DFT results

DFT-PBEsol gives the V-Pt-Pd compound VPt2Pd6 [Fmmm] a softest optical mode frequency at q = 0 (negative if unstable) of 98.83 cm-1.
PET-OMAD-S (machine-learned potential) gives Li3Ag6Au2 [C2/m] a S-wave velocity of the polycrystalline material of 1.798 km/s and a Debye temperature Θ_D from the average sound velocity of 238.4 K.
PET-MAD-S 1.6 (machine-learned potential) predicts that the Cu-Au-In compound Cu3AuIn8 [P422] has a ΔH_f of -0.05 eV atom⁻¹.
DFT-r2SCAN gives the (10-10) surface of Y3PtPd2Sn3 [P-62m] (6.4 Å film) a near-Fermi-level density of states (DOS, window half-width ≈ 0.2 eV) of 0.675 states/eV per atom.
DFT-HSE06 predicts that Sr2La2CoTe2O12 [R-3] (remark: doubtful: two programs disagree under PBEsol) has a maximum site-projected spin moment of 2.707 μB.
DFT-HSE06 gives Pb2AlBiO6 (lead aluminum bismuth oxide) [Fm-3m] a ΔH_f of -1.39 eV atom⁻¹.
DFT-r2SCAN gives La4Y4BiSb3 (lanthanum yttrium bismuth antimonide) [I4mm] a near-Fermi-level density of states (DOS, window half-width ≈ 0.4 eV) of 0.901 states/eV per atom, a VRH shear modulus G of 34.56 GPa, a VRH-averaged elastic modulus E of 86.63 GPa, an energy relative to the composition-weighted average of LaYBi and LaYSb in their P4/nmm forms of 1.109 meV per atom, an isotropic Poisson ratio (VRH) of 0.253 and a polycrystalline longitudinal elastic wave velocity v_l of 4.021 km/s.
DFT-PBEsol predicts that the (10-10) surface of Sr2CaAg6 [P6/mmm] (21.2 Å film) has a near-Fermi-level density of states (DOS, window half-width ≈ 0.2 eV) of 0.348 states/eV per atom.
EV93 predicts that the (0 1 0) face of SrSnS2 (strontium tin sulfide) [P2_1/m] (thickness t = 8.3 Å) has a calculated direct gap E_g,dir of 1.609 eV.
rMS-RPBEl predicts that bismuth at the tellurium position (next to 2 V and 1 Zr) in a sheet of Zr2VS4Te2 (1 out of 6) has a near-Fermi-level density of states (DOS, window half-width ≈ 0.4 eV) of 0.256 states/eV per atom, a spin polarization P close to the Fermi level of 55.35 %, a net μ_spin per cell of 4.688 μB and a maximum site-projected spin moment of 1.778 μB.
PET-OMat-S (machine-learned potential) predicts that neutral antisite palladium on the magnesium sublattice (site 1 of 3) in Mg2Pd3Sb (magnesium palladium antimonide) [P-3m1] (36-atom simulation cell, with respect to the elemental phases) has a defect formation enthalpy ΔH_f of 0.74 eV.
DFT (LDA) gives CsTlSe2 (cesium thallium selenide) [I4/mcm] an elastic stiffness constant C44 of 10.94 GPa, a highest zone-center phonon frequency of the computed cell of 197.3 cm-1, an isotropic Poisson ratio (VRH) of 0.281, a polycrystalline longitudinal elastic wave velocity v_l of 2.530 km/s, a S-wave velocity of the polycrystalline material of 1.396 km/s and a Debye temperature Θ_D from the average sound velocity of 146.4 K.
optB88-vdW gives a nanosheet of Ge2STe [Pmc2_1] (layer count 1) (remark: doubtful) an IP of 4.59 eV.
DFT-r2SCAN predicts that Sc4TiN5 (scandium titanium nitride) [I4/mmm] has a volume per atom of 10.9 Å³/atom.
DFT-PBEsol predicts that the Ti-Co-Al compound TiCoAl [Cmcm] has a near-Fermi-level density of states (DOS, window half-width ≈ 0.4 eV) of 0.805 states/eV per atom.
AM05 predicts that IrNi2Ge (iridium nickel germanide) [P4/mmm] has a near-Fermi-level density of states (DOS, window half-width ≈ 0.4 eV) of 0.913 states/eV per atom.
DFT-r2SCAN gives the Fe-Co-Ni compound Fe3Co5Ni2 [Cm] a magnetization M of 1.80 μB per atom.
DFT-PBEsol predicts that HgBiAs (mercury bismuth arsenide) [P3m1] has a near-Fermi-level density of states (DOS, window half-width ≈ 0.4 eV) of 0.326 states/eV per atom.
r2SCAN+rVV10 gives the (010) surface of K2PbSn2Se4 [C2/m] (8.3 Å film) a CBM depth below vacuum of 2.49 eV.
DFT-HSE06 predicts that Sc2Ti2Ge2N [I4/mmm] (remark: doubtful: it includes the strain energy of another functional's geometry) has a ΔH_f of -1.16 eV atom⁻¹.
evGW@r2SCAN predicts that CuAlTe2 (copper aluminum telluride) [I-42d] has a calculated widest band gap in the vicinity of the Fermi level of 1.950 eV and a calculated E_LUMO − E_HOMO of 1.950 eV. In experiments on it, the band gap is 2.06 eV.
DFT-PBEsol predicts that a thin (010)-oriented layer of Cr2O3 (chromium oxide) (t ≈ 8 Å, outermost Cr atoms replaced with Al) has a magnetization M of 0.60 μB per atom.
DFT-HSE06 predicts that the (0001) face of Fe-Al compound Fe2Al [P-3m1] (thickness t = 7.6 Å) has a magnetization M of 1.81 μB per atom.
DFT-r2SCAN gives the (1 1 0) face of Ti-In compound Ti2In3 [P4/m] (thickness t = 9.5 Å) a work function Φ of 4.21 eV.
rMS-RPBEl predicts that a thin (101)-oriented layer of Ca-La-Au compound Ca2LaAu2 (ca. 8 Å thick, in the ordered crystal's own setting, outermost Ca sites occupied by Ba) has a work function Φ of 2.31 eV.
DFT-r2SCAN gives RuCo2GeSi2 (1 1 0) [P4mm] (thickness t = 8.1 Å) a calculated band gap of 0.00 eV.
DFT-r2SCAN gives a neutral bismuth vacancy in Au-Ag-Sn-Bi compound Au2Ag2SnBi [I4mm] (30-atom simulation cell, with respect to the elemental phases) a defect formation enthalpy ΔH_f of 0.89 eV.
DFT-PBEsol gives a thin (001)-oriented layer of Ti-Zn-Bi compound TiZnBi (~14 Å slab cut parallel to {001} of the tetragonal parent structure, with As occupying the outermost Bi sites) a near-Fermi-level density of states (DOS, window half-width ≈ 0.2 eV) of 0.577 states/eV per atom.
DFT-r2SCAN gives neutral antisite cobalt on the platinum sublattice in V-Co-Pt compound VCo2Pt [R-3m] (36-atom supercell) (remark: doubtful) a near-Fermi-level density of states (DOS, window half-width ≈ 0.4 eV) of 0.673 states/eV per atom, a spin polarization P close to the Fermi level of -50.38 %, a net μ_spin per cell of 11.25 μB and a maximum site-projected spin moment of 1.813 μB.
DFT-r2SCAN gives the (1 1 0) face of TaNbWSi6 (tantalum niobium tungsten silicide) [Fmm2] (thickness t = 8.0 Å) a work function Φ of 4.80 eV.
DFT-r2SCAN predicts that silicon at the gallium position (next to 4 As) in InGa2NAs2 [Imm2] (10% Si doping) has a lattice constant a of 3.805 Å, a b of 3.871 Å, a c lattice constant of 16.29 Å, a mean distance between the dopant and its 4 nearest neighbours of 2.343 Å and a relative change in volume per atom of -0.037 %.
DFT-HSE06 gives Cs3Rb2AuSb2 [R-3m] a VRH shear modulus G of 6.63 GPa, a VRH-averaged elastic modulus E of 17.27 GPa, an elastic stiffness constant C11 of 27.01 GPa, an elastic stiffness constant C12 of 11.01 GPa, an elastic stiffness constant C13 of 4.49 GPa and an elastic stiffness constant C33 of 36.69 GPa.